Calculated properties

[r²SCAN+U+rVV10] Ra2CrWO6 (space group I4/mmm): largest atomic moment = 3.06 μB, magnetisation = 0.00 T, lead of parallel spins over the best other order = -18 meV per magnetic atom
[r²SCAN+rVV10] Li9Rh4Cd2In5 (space group Pmm2): net moment = 0.00 μB/atom